According to rMS-RPBEl, AgAl3As2Se2 (P-4m2, No. 115) has a hole mass (harmonic mean over directions) of 0.405 m_e.